Q: What does r²SCAN give for Na3Mn2P3 [P21/c, No. 14]?
A: The E_form is -0.65 eV per atom.

Task: estimate the r²SCAN result for OsCu2Zn3 [Cmmm].
Answer: E_form 0.03 eV per atom

Task: estimate the r²SCAN+rVV10 result for NbSeO4 [P-1].
Answer: crystallographic density Dx 4.42 g/cm3, energy relative to the most stable decomposition products 61 meV atom⁻¹ and cohesive energy 5.42 eV per atom

Task: estimate the r²SCAN+rVV10 result for LaW2As5 [Pm, No. 6].
Answer: magnetic moment per atom 0.00 μ_B/atom